First-principles data

Y2MnAgC [P4/mmm] by DFT (r2SCAN) => interband ε2 (3 eV) 9.3, interband ε2 (5 eV) 5.1
Mo2CrS4 [C2/c, #15] by hybrid DFT (HSE06) => calculated least direct gap 0.53 eV